Computed values

With HSE06 (partly with r2SCAN force constants) + T-matrix and Boltzmann transport, we obtain for Sb_Ga in rhombohedral indium gallium zinc oxide (No. 160) (ordered structure, charge state +2, phonon-carrier scattering neglected, defect concentration 1×10²⁰ cm⁻³, directionally averaged) (remark: the same calculation in r2SCAN missed its lab check on dopants that give free carriers; the real, disordered material conducts heat much less well) a lattice thermal conductivity κ_L at 300 K in the mass-only approximation for defect scattering of 24.4 W/(m K).